We ran PBEsol + defect scattering theory on off-center F on Si's site in Mo3Si (space group Pm-3n) (remark: not checked against measurements) and found that its residual resistivity per atomic percent in the dilute limit is 15.2 μΩ cm per at.%. When the gas-phase dissociative ionization e⁻ + disilazane → SiH3NHSiH2⁺ + H + 2 e⁻ is calculated with B2GP-PLYP-D3(BJ)//ωB97X-D3(BJ) (remark: not checked against measurements), the thermochemical threshold at 0 K is 10.31 eV. We ran ωB97M-V//ωB97X-D3(BJ) on the gas-phase DEA reaction LaHCl2 + e⁻ → LaCl2 + H⁻ (remark: not checked against measurements) and found that its thermochemical threshold at 0 K is 2.24 eV. We ran harmonic transition-state theory on RPBE//rev-vdW-DF2 on CF3C(O)2CHC(O)O(ads) → CF3C(O)O(ads) + CHC(O)O(ads) on Cu(111) and found that its base-10 logarithm of the forward reaction rate constant in s⁻¹ at 200 °C is 9.1, its base-10 logarithm of the forward reaction rate constant in s⁻¹ at 300 °C is 10.0, its base-10 logarithm of the forward reaction rate constant in s⁻¹ at 400 °C is 10.6 and its 300 °C reverse rate constant per site at unit coverages, log10(k/s⁻¹) is -1.4. When the reaction SiH4(g) → SiH3* + H* (dissociative adsorption) at two bonded surface atoms (bare Ge and bare Ge) on otherwise hydrogen-terminated Si(110) surface (in-plane supercell area 1.25 nm²) is calculated with RPBE//r2SCAN+rVV10 (remark: not checked against measurements), the adsorption energy of the reactant before it reacts (negative values mean binding) is 0.18 eV and the E_rxn (product vs. separated reactants) is -0.93 eV. When a C atom (bonded to H, 2 C and Ru; C-C 1.42 to 1.51 Å, C-Ru 2.21 Å; one of 3 alike) of intact adsorbed (benzene)(1,3-cyclohexadiene)ruthenium on Ru(0001), with a quarter layer of O in hcp hollows (2×2) (coverage 0.99 per nm²) is calculated with RPBE ΔSCF on r2SCAN+rVV10 geometries (remark: its lab check passed, but had no case like this; the hole is probably overscreened in this small cell), the BE(C 1s) relative to the Fermi edge with single-line experimental calibration is 284.04 eV. We ran transition-state theory on rev-vdW-DF2//r2SCAN+rVV10 on the etch step CH3Cl(g) → CH3 (on 1 O) + Cl (on 1 Mg) (CH3Cl breaking its C-Cl bond) on pristine MgO(100) (A_cell = 1.41 nm²) (remark: not checked against measurements) and found that its log10 of the reaction rate per free site in s⁻¹ from the gas phase at 1 Torr and 25 °C is -21.3, its log10 of the reaction rate per free site in s⁻¹ from the gas phase at 1 Torr and 250 °C is -10.9, its log10 of the reaction rate per free site in s⁻¹ from the gas phase at 1 Torr and 600 °C is -5.2, its common logarithm of the rate coefficient in s⁻¹ for crossing the barrier from the adsorbed state at 25 °C is -16.0, its common logarithm of the rate coefficient in s⁻¹ for crossing the barrier from the adsorbed state at 250 °C is -3.8 and its common logarithm of the rate coefficient in s⁻¹ for crossing the barrier from the adsorbed state at 600 °C is 2.7. When HPd3Tl (space group Pm-3m, no. 221) (geometry optimized at the r²SCAN level) is calculated with HSE, the ρ₀λ product (constant mean free path approximation) is 47.1 ×10⁻¹⁶ Ω m². When GaN (wurtzite), Y content 33.3% of cation sites ((0001) layer under equibiaxial strain of -3%, one Ga32Y16N48 special quasi-random cell, domain-wall-free polarity inversion through the h-BN-like layered structure) is calculated with r2SCAN+rVV10, the spontaneous polarization Ps (half the switched charge along c) is 122.1 μC/cm², the mean displacement of the anion sublattice relative to the cation sublattice is 1.355 Å and the effective charge per anion over the polarisation reversal path is -2.89 e. When an O atom (bonded to 3 Ga at 1.83 to 2.22 Å) in amorphous Ga2O3 (a-Ga2O3) (quenched, defect-free, sample ID 4) is calculated with HSE06 on r2SCAN geometries (remark: such values missed their lab check; a learned potential made the glass), the NQCC C_Q for ¹⁷O is 5.67 MHz. When tetragonal (P42/nmc) HfO2 with Si on 6.25% of the cation sites (clamped to the polar phase's (111) plane at -3% biaxial strain, in its own lowest orientation, one quasi-random Hf30Si2O64 cell) is calculated with GGA-PBEsol (remark: not checked against measurements; the tetragonal cell is distorted, and is tetragonal only on average), the shortest lattice parameter of the pseudocubic cell is 5.028 Å, the middle pseudocubic lattice parameter is 5.082 Å and the longest edge of the pseudocubic cell is 5.218 Å. When Br hopping between interstitial positions in ferroelectric orthorhombic hafnium oxide (path: the lowest for long-range travel along one line, charge +1) is calculated with HSE (remark: a rival form or path lies close; not checked against measurements), the minimum eigenvalue of ΔPij = Pij(saddle) − ⟨Pij(ground state)⟩, averaged over orientations, P being the elastic dipole tensor (positive for expansion) is -14.0 eV, the intermediate principal value of the saddle-point elastic dipole tensor relative to the orientation-averaged ground state (positive = expansive) is -5.5 eV and the largest eigenvalue of ΔPij = Pij(saddle) − ⟨Pij(ground state)⟩ averaged over orientations (positive for lattice expansion) is 12.2 eV. When the reaction C2H3O2* + H2 → AcOH + H* at a full inhibitor layer of acetic acid (bound by AcOH → C2H3O2* + ½ H2; 7.4 per nm²) on bare W(110) (1.48 nm² cell) is calculated with optB88-vdW//r2SCAN+rVV10 (remark: r2SCAN+rVV10 missed its lab check on layers' densities and losses), the Ea from the adsorbed state is 1.76 eV, the transition-state energy relative to the separated reactants is 1.70 eV, the highest energy barrier from a minimum lying on the path itself is 1.64 eV, the reaction energy before product desorption, relative to the separated reactants is 1.05 eV, the reaction energy from the separated reactants to the separated products is 1.80 eV and the energy of desorption of the volatile product is 0.75 eV. We ran DD-RSH-CAM on H on O's site in hexagonal La2O3 (space group P-3m1) (on the 1a site with 6 La + 6 O neighbours at a mean 2.94 Å) (remark: r2SCAN misplaces the host's 4f levels; a less sure level; may be too shallow; the host's gap may be too wide; this method missed its lab check) and found that its (1+/0) charge transition level above the VBM is 5.58 eV and its (1+/0) charge transition level below the CBM is 0.70 eV. When the jump of one host Al atom into a neighboring Al vacancy in CuAl2 (space group I4/mcm) (3.19 Å jump with fractional vector 0.18, -0.5, 0) is calculated with PBEsol + a wind-force scattering model (remark: the same calculation in r2SCAN missed its lab check), the electron-wind coefficient K = Z*_wind ρ for current along the jump (negative for a push along the electron flow) is -124 μΩ·cm. We ran r²SCAN on Ru_i in amorphous Si3N4 (in the +2 charge state, mean over the most stable site of each cell) (remark: this method missed its lab check; a learned potential made the glass; the guest binds to a flaw of the glass in some cells) and found that its NN distance around Ru is 2.07 Å. When an isolated system of one neutral nitrogen atom and one neutral iridium atom (most stable electronic state found, E = 0 for the dissociated atoms) is calculated with scalar-relativistic r2SCAN (remark: not checked against measurements; lacks spin-orbit coupling, which matters here), the pair interaction energy at an interatomic distance of 1.4 Å is -3.742 eV and the pair interaction energy at an interatomic distance of 1.5 Å is -5.272 eV. When a Ge–F defect pair (Ge_Si–F_O) in quartz (silica) (space group P3_221, no. 154) (charge 0, spin 1/2, about C1 symmetry, nucleus: Si with 4 O at 1.61 to 1.62 Å, 2.98 Å from the atom with the most spin) is calculated with HSE (remark: the isotropic part lacks core polarization), the eigenvalue of A(²⁹Si) closest to zero is 3.81 MHz, the ²⁹Si principal hyperfine coupling constant (intermediate in magnitude) is 4.26 MHz and the ²⁹Si principal hyperfine coupling constant of largest magnitude is 5.35 MHz. We ran ωB97M-V/C-PCM//B3LYP-D4 on the scission of the germanium–oxygen bond in Ge(OH)2F-OSiH3 (a molecular model for the oxide of SiGe) by HF in water (plus 3 explicit H2O, etchant conc. 1 M, proceeding associatively) (remark: this method missed its lab check) and found that its free energy ΔG of the fourth reaction intermediate referenced to infinitely separated reactants (adduct, 25 °C) is 25.1 kJ/mol, its relative Gibbs energy of transition state 5 (Ge–O scission, 25 °C, separated reactants = 0) is 26.2 kJ/mol and its Gibbs free energy of the product complex relative to the separated reactants at 25 °C is 18.1 kJ/mol. We ran ωB97M-V//ωB97X-D3(BJ) on the gas-phase dissociative ionization e⁻ + GaMe2(SH) → GaMe(SH)⁺ + CH3 + 2 e⁻ (remark: not checked against measurements) and found that its thermochemical threshold at 0 K is 9.78 eV. When an In atom (bonded to 5 O at 2.10 to 2.20 Å; 6.7 Å into the amorphous InGa3Zn2O8 from the interface) in a stack of amorphous Al2O3 on amorphous InGa3Zn2O8 is calculated with r2SCAN ΔSCF on HSE06 geometries (remark: atoms' shifts narrowly missed their lab check; one small model of the interface), the indium 3d binding energy minus its average over the interior of the amorphous InGa3Zn2O8 layer is 0.07 eV. When a Ga atom (neighbours O at 1.86, 1.87 and 1.88 Å; H at 1.62 Å; nearest metal Ga at 3.01 Å; 1.62 Å from the defect) at an O vacancy holding one H (charge -1; as H on metal; the missing O was bonded to 3 Ga; nearest metals Ga at 1.8 Å, Ga at 2.2 Å, Ga at 2.4 Å, Ga at 2.8 Å and Zn at 3.2 Å) in amorphous In-Ga-Zn oxide (In:Ga:Zn = 1:4:1) is calculated with r²SCAN (remark: not checked against measurements; a learned potential made the glass; it may ionize in a larger cell; metals trap two of the electrons, and in HSE06 such forms are almost never as stable as charge +1; without the cell's charged background, about 0.2 eV higher per unit of positive charge; with the core hole its sign may differ), the ΔEB(Ga 1s, initial state) with respect to the pristine-film Ga average is 0.18 eV and the Ga 1s binding energy shift in the initial-state approximation, relative to the same atom without the defect is 0.02 eV. When the gas-phase dissociative ionization e⁻ + Se(iPr)Cl → Se(iPr)⁺ + Cl + 2 e⁻ is calculated with PBE0-D3(BJ)//ωB97X-D3(BJ) (remark: not checked against measurements), the thermochemical threshold at 0 K is 11.21 eV. When an In atom (bonded to 6 O at 2.08 to 2.33 Å) in a-InZnO (In:Zn = 1:3) (quenched, defect-free, sample ID 3) is calculated with r2SCAN with semicore states (remark: such values missed their lab check, which had only other elements; a learned potential made the glass), the C_Q (e²qQ/h) of ¹¹⁵In is 203 MHz.